| Crystal | Case | Method | Remark | Quadrupole interaction constant C_Q of the ⁷¹Ga nucleus [MHz] |
|---|---|---|---|---|
| amorphous In-Ga oxide (In:Ga = 1:5) | Ga atom (bonded to 5 O; 3.87 Å from the defect) at an O vacancy holding two H (charge +2; as one H on metal and a hydroxyl; the missing O was bonded to 3 Ga; nearest metals Ga at 1.9 Å, Ga at 1.9 Å, Ga at 3.1 Å, Ga at 3.8 Å and Ga at 3.9 Å) | LAK on r²SCAN geometries | such values missed their lab check; a learned potential made the glass | -31.5 |